VNbN$_2$ in Pmm2, keeping the TaNbN$_2$ lattice; DFT-r2SCAN; electronic density of states near the Fermi level (within about 0.2 eV): 0.107 states/eV per atom
Sc$_5$SbBi$_4$ in Immm; optB86b-vdW; electronic density of states near the Fermi level (within about 0.2 eV): 0.198 states/eV per atom
TiWSe$_2$Te$_2$ in P-6m2; TASK; electronic density of states near the Fermi level (within about 0.2 eV): 0.197 states/eV per atom
SrZn$_2$SnSi in I4mm, keeping the SrZn$_2$GaSi lattice; OFR2; electronic density of states near the Fermi level (within about 0.2 eV): 0.237 states/eV per atom
Ti$_2$TaRh in P4/mmm; WC; electronic density of states near the Fermi level (within about 0.2 eV): 0.951 states/eV per atom; ⟨v$_F$⟩: 3.355 10⁵ m/s
Zr$_3$SiO in Cmcm; DFT (LDA); electronic density of states near the Fermi level (within about 0.2 eV): 0.377 states/eV per atom
V$_2$Ag$_3$Zn in P4/mmm; DFT-r2SCAN (remark: not the ground state; doubtful); electronic density of states near the Fermi level (within about 0.2 eV): 1.031 states/eV per atom; free-carrier plasma energy averaged over all directions: 5.117 eV; basal-plane Drude plasma energy ħω_p: 5.830 eV; c-axis unscreened plasma energy: 3.250 eV; directionally averaged resistivity–mean free path product: 8.115 10⁻¹⁶ Ω m²; ab-plane ρ × λ: 6.340 10⁻¹⁶ Ω m²
MoNi$_5$ in Cmmm; vdW-DF-C09; electronic density of states near the Fermi level (within about 0.2 eV): 0.932 states/eV per atom
MgHf$_4$InC$_2$ in P-6m2; r²SCAN+D3(BJ)-ATM; electronic density of states near the Fermi level (within about 0.2 eV): 0.425 states/eV per atom
Lu$_4$SnC$_2$Sb in P-6m2; DFT (LDA); electronic density of states near the Fermi level (within about 0.2 eV): 0.324 states/eV per atom
FeAu$_7$ in Fm-3m; PBEsol+SOC (remark: not the ground state); electronic density of states near the Fermi level (within about 0.2 eV): 0.931 states/eV per atom; maximum spin magnetic moment on a single atom: 3.080 μ_B; maximum absolute m$_{orb}$ over all atomic sites: 0.029 μ_B
TaNbW2 in Fm-3m; HISS; electronic density of states near the Fermi level (within about 0.2 eV): 0.689 states/eV per atom; ⟨v$_F$⟩: 7.072 10⁵ m/s
Mg3Y2Zr in P4/mmm; DFT (LDA); electronic density of states near the Fermi level (within about 0.2 eV): 1.109 states/eV per atom
HfW$_2$C$_3$ in P-3m1; DFT-r2SCAN; electronic density of states near the Fermi level (within about 0.2 eV): 0.434 states/eV per atom; free-carrier plasma energy averaged over all directions: 5.687 eV; basal-plane Drude plasma energy ħω_p: 5.786 eV; c-axis unscreened plasma energy: 5.482 eV; directionally averaged resistivity–mean free path product: 9.018 10⁻¹⁶ Ω m²; ab-plane ρ × λ: 8.693 10⁻¹⁶ Ω m²
Ti3Se in R-3c; DFT-r2SCAN; electronic density of states near the Fermi level (within about 0.2 eV): 1.221 states/eV per atom
AuInTe$_4$ in C2/m, (001)-plane biaxial strain: +1.5%; optB86b-vdW; electronic density of states near the Fermi level (within about 0.2 eV): 0.553 states/eV per atom
BaLaMg$_2$ in P4/mmm; DFT (LDA); electronic density of states near the Fermi level (within about 0.2 eV): 1.043 states/eV per atom; ⟨v$_F$⟩: 3.037 10⁵ m/s
Ta$_2$WMo$_2$ in I4mm; r²SCAN+SOC; electronic density of states near the Fermi level (within about 0.2 eV): 0.500 states/eV per atom
Sc$_2$HfTe$_4$ in Cmmm, (001)-plane biaxial strain: +2%; DFT-PBEsol; electronic density of states near the Fermi level (within about 0.2 eV): 0.594 states/eV per atom; elastic strain energy: 7.322 meV atom⁻¹; mean in-plane stress σ$_∥$ (positive = tensile): 2.089 GPa
Zn$_3$CoN in P4/mmm, under uniaxial strain of -1% in the [001] direction; DFT-r2SCAN; electronic density of states near the Fermi level (within about 0.2 eV): 0.259 states/eV per atom; spin polarization near the Fermi level: -12.27 %; maximum spin magnetic moment on a single atom: 0.884 μ_B; elastic strain energy: 1.109 meV atom⁻¹; uniaxial stress (+ tensile, − compressive): -2.877 GPa
rock-salt InAs in Fm-3m, -4.5% uniaxial strain along [110]; DFT-r2SCAN; electronic density of states near the Fermi level (within about 0.2 eV): 0.504 states/eV per atom; ⟨v$_F$⟩: 7.893 10⁵ m/s; uniaxial stress (+ tensile, − compressive): -3.912 GPa
Ta4AuC2P in P-6m2; DFT-PBEsol; electronic density of states near the Fermi level (within about 0.2 eV): 0.380 states/eV per atom; polycrystalline shear modulus in the Voigt-Reuss-Hill approximation: 125.8 GPa; aggregate Young's modulus Y (VRH): 322.7 GPa; elastic tensor component C$_{11}$: 397.8 GPa; elastic tensor component C$_{12}$: 142.1 GPa; elastic tensor component C$_{13}$: 182.8 GPa
ScYPt$_2$ in P4/mmm; DFT-HSE06; electronic density of states near the Fermi level (within about 0.2 eV): 0.454 states/eV per atom; ⟨v$_F$⟩: 8.039 10⁵ m/s
LaCd$_3$Al$_2$ in P6/mmm; DFT-r2SCAN; electronic density of states near the Fermi level (within about 0.2 eV): 0.526 states/eV per atom; free-carrier plasma energy averaged over all directions: 4.761 eV; basal-plane Drude plasma energy ħω_p: 4.711 eV; c-axis unscreened plasma energy: 4.860 eV; directionally averaged resistivity–mean free path product: 14.48 10⁻¹⁶ Ω m²; ab-plane ρ × λ: 14.54 10⁻¹⁶ Ω m²